Calculations on an O atom (in OH; bonded to H, and to Si of the surface; donating an H bond to O) of reacted O3 (split into OH (with H from the slab, on Si) and HO2 (with H from the slab, on Si)) on (0001) face of SiC (4H polytype) in which every outermost silicon atom carries one hydrogen atom (coverage 1.02 × 10¹⁴ cm⁻²) with PBEsol ΔSCF on r2SCAN+rVV10 geometries (remark: not checked against measurements; other products may be lower) yield a ΔEB(O 1s) relative to O-bound O in O3 gas of -4.87 eV.
With r2SCAN ΔSCF on HSE06 geometries, we obtain for an O atom (bonded to 3 Hf at 2.06 to 2.11 Å; 5.3 Å into the amorphous HfO2 from the interface) in a stack of bilayer model 2 of a-HfO2 on top of a-SiO2 (remark: atoms' shifts narrowly missed their lab check; one small model of the interface) an O 1s core-level shift with respect to the mean binding energy in the a-HfO2 interior of 0.02 eV.
Calculations on an O atom (neighbours Ga at 1.84 Å (which has 4 O), Ga at 1.85 Å (4 O), Zn at 1.99 Å (4 O)) in amorphous In-Ga-Zn-O (In:Ga:Zn = 1:2:1) (sample 1, generated by quenching, no defect introduced) with HSE06 ΔSCF on r2SCAN geometries (remark: not checked against measurements; a learned potential made the glass) yield an O 1s chemical shift in binding energy, referenced to the average of all O sites in the defect-free film of 0.21 eV.
With HSE06 ΔSCF on r2SCAN geometries, we obtain for an O atom (of a hydroxyl; neighbours Ga at 1.95 Å (which has 5 O), In at 2.28 Å (6 O); H at 0.964 Å; 0.96 Å from the defect) at interstitial H (charge -1; as a hydroxyl; nearest metals Ga at 2.4 Å, Zn at 2.8 Å, In at 2.9 Å, Ga at 3.0 Å and Ga at 3.2 Å) in InGaZnO4 (amorphous, low density, 5.24 g/cm³) (remark: a learned potential made the glass; it may ionize in a larger cell; metals trap two of the electrons, and in HSE06 such forms are almost never as stable as charge +1; includes a lasting rearrangement of the glass; without the cell's charged background, about 0.2 eV higher per unit of positive charge) an O 1s chemical shift in binding energy, referenced to the average of all O sites in the defect-free film of 1.26 eV.
Calculations on an O atom (bonded to 2 Si at 1.62 Å with an angle of 147°; 3.3 Å from the defect's centre; 2.5 Å into the amorphous SiO2 from the Si/SiO2 interface at the channel's upper face) at a Si dangling bond (backed by two Si and one O) with added OH (charge 0; 0.2 Å into the amorphous SiO2 from the Si/SiO2 interface at the channel's upper face) in a stack of HfO2/SiO2 on Si(001) with PBEsol ΔSCF on HSE06 geometries (remark: atoms' shifts narrowly missed their lab check; one small model of the interface) yield an O 1s BE shift vs. the mean BE inside defect-free a-SiO2 on the channel's top surface of 0.15 eV, an initial-state part of the O 1s shift (relative to the mean line inside the amorphous SiO2 on the channel's upper face without the defect) of 0.16 eV and a final-state (screening) part of the O 1s shift (relative to the mean line inside the amorphous SiO2 on the channel's upper face without the defect) of -0.01 eV.
With r2SCAN ΔSCF on r2SCAN+rVV10 geometries, we obtain for an O atom (bonded to C, and to 2 Mo of the surface) of intact adsorbed RuCpEt(CO)2 on Mo(110) slab with a p(2×1) array of O adatoms in threefold-coordinated hollows (½ monolayer) (coverage 0.89 × 10¹⁴ cm⁻²) (remark: not checked against measurements) a core-level O 1s binding-energy shift (relative to O bonded to C in gaseous RuCpEt(CO)2, after adding the adsorbate-free surface's work function) of -2.05 eV, an initial-state part of the O 1s shift (relative to O bonded to C in gaseous RuCpEt(CO)2, after adding the adsorbate-free surface's work function) of 0.91 eV and a final-state (screening) part of the O 1s shift (relative to O bonded to C in gaseous RuCpEt(CO)2, after adding the adsorbate-free surface's work function) of -2.96 eV.
Calculations on an O atom (neighbours Zn at 1.90 Å (which has 4 O), Zn at 1.94 Å (3 O), Zn at 2.01 Å (4 O), Zn at 2.06 Å (3 O); 2.82 Å from the defect) at an O vacancy (charge 0; the missing O was bonded to 4 Zn; nearest metals Zn at 1.5 Å, Zn at 1.7 Å, Zn at 2.0 Å, Zn at 2.1 Å and Zn at 2.8 Å) in non-crystalline Ga-Zn oxide of metal composition Ga:Zn = 1:5 with HSE06 ΔSCF on r2SCAN geometries (remark: not checked against measurements; a learned potential made the glass) yield an O 1s chemical shift in binding energy, referenced to the average of all O sites in the defect-free film of -0.26 eV.
With r2SCAN ΔSCF on r2SCAN+rVV10 geometries, we obtain for an O atom (bonded to H and C; donating an H bond to O) of intact adsorbed HCOOH on hydroxylated monoclinic HfO2(-111), with 2.3 terminal OH and 2.3 bridging OH per nm² (coverage 0.76 per nm²) (remark: not checked against measurements; at best metastable, as a reacted form is lower) an O 1s core-electron binding energy shift (ΔCEBE) relative to the O with bonded neighbours H and C in HCOOH vapour of -1.75 eV, an initial-state part of the O 1s shift (relative to O bonded to H and C in gaseous HCOOH) of 0.08 eV and a final-state (screening) part of the O 1s shift (relative to O bonded to H and C in gaseous HCOOH) of -1.83 eV.
Calculations on a magnesium–oxygen divacancy (V_Mg–V_O) in B1 magnesium monoxide (charge -2, atom: O with 5 Mg at 1.98 to 2.05 Å, 2.2 Å from the defect) with HSE06 ΔSCF on r2SCAN geometries (remark: such values missed their lab check) yield an O 1s BE shift vs. pristine crystal of -1.43 eV.
Calculations on an O–O defect pair (O_N–O_N) in β-trisilicon tetranitride (charge 0, on the N site with 3 Si at 1.73 to 1.74 Å, atom: O with 2 Si at 1.63 to 1.66 Å, part of the defect) with HSE06 ΔSCF on r2SCAN geometries (remark: such values missed their lab check) yield an O 1s core-level binding energy shift relative to substitutional O on the N site in charge state +1 of -2.09 eV.
Calculations on an O atom (in C5H7O2; bonded to C, and to Zr of the surface; one of 2 alike) of reacted acetylacetone (enol) (split into C5H7O2 (on Zr) and H (on O)) on bare monoclinic ZrO2(-111) (coverage 0.75 per nm²) with HSE06 ΔSCF on r2SCAN+rVV10 geometries (remark: not checked against measurements; other products may be lower) yield a chemical shift ΔEb of the O 1s photoelectron line against C-bonded O in acetylacetone vapour of -0.66 eV.
With r2SCAN ΔSCF on r2SCAN+rVV10 geometries, we obtain for an O atom (bonded to H and C; donating an H bond to O) of intact adsorbed acetylacetone (enol) on p(2×2) asymmetric-dimer reconstruction of clean Ge(100) (coverage 0.78 × 10¹⁴ cm⁻²) (remark: not checked against measurements) a core-level O 1s binding-energy shift (relative to O bonded to H and C in gaseous Hacac) of -1.94 eV, an initial-state part of the O 1s shift (relative to O bonded to H and C in gaseous Hacac) of -0.05 eV and a final-state (screening) part of the O 1s shift (relative to O bonded to H and C in gaseous Hacac) of -1.89 eV.
Calculations on an O atom (neighbours Zn at 1.89 Å (which has 4 O), Zn at 1.89 Å (4 O), In at 2.03 Å (5 O); 2.69 Å from the defect) at an O vacancy holding one H (charge +1; as H on metal; the missing O was bonded to 1 In and 3 Zn; nearest metals Zn at 1.6 Å, Zn at 2.3 Å, In at 2.3 Å, Zn at 2.9 Å and Zn at 3.6 Å) in non-crystalline In-Zn oxide of metal composition In:Zn = 1:2 with r2SCAN ΔSCF (remark: not checked against measurements; a learned potential made the glass; includes a lasting rearrangement of the glass; without the cell's charged background, about 0.2 eV higher per unit of positive charge) yield an O 1s chemical shift in binding energy, referenced to the average of all O sites in the defect-free film of -0.16 eV.
With PBEsol ΔSCF on HSE06 geometries, we obtain for an O atom (bonded to 2 Si at 1.64 Å with an angle of 133°; 2.3 Å from the defect's centre; 0.4 Å into the amorphous SiO2 from the interface) at a regular Si-Si bond (charge 0; 1.4 Å into the Si0.75Ge0.25 from the interface) in a stack of SiO2 on strained Si0.75Ge0.25(001) lattice-matched in plane to Si (remark: atoms' shifts narrowly missed their lab check; one small model of the interface; the alloy is an ordered stand-in; atoms move off their sites) an O 1s binding energy shift with respect to the same atom without the defect of 0.62 eV, an initial-state term of ΔEB(O 1s) relative to the same atom in the defect-free model of 0.26 eV and a screening part of the defect-induced O 1s core-level shift (same atom, with vs. without the defect) of 0.36 eV.
Calculations on an O atom (neighbours Ga at 1.84 Å (which has 4 O), Ga at 1.89 Å (4 O), Ga at 2.01 Å (6 O)) in Ga2O3 in the amorphous phase (sample 3, generated by quenching, no defect introduced) with HSE06 ΔSCF on r2SCAN geometries (remark: not checked against measurements; a learned potential made the glass) yield an O 1s chemical shift in binding energy, referenced to the average of all O sites in the defect-free film of -0.57 eV.
Calculations on an O atom (neighbours Ga at 1.84 Å (which has 4 O), Ga at 1.86 Å (4 O), Zn at 1.99 Å (4 O); 2.53 Å from the defect) at an O vacancy holding one H (charge -1; as H on metal; the missing O was bonded to 3 Ga and 1 Zn; nearest metals Ga at 2.0 Å, Ga at 2.2 Å, Ga at 2.4 Å, Zn at 2.4 Å and Ga at 3.0 Å) in amorphous In-Ga-Zn-O (In:Ga:Zn = 1:3:2) with r2SCAN ΔSCF (remark: not checked against measurements; a learned potential made the glass; it may ionize in a larger cell; metals trap two of the electrons, and in HSE06 such forms are almost never as stable as charge +1; includes a lasting rearrangement of the glass; without the cell's charged background, about 0.2 eV higher per unit of positive charge) yield an O 1s chemical shift in binding energy, referenced to the average of all O sites in the defect-free film of 0.42 eV.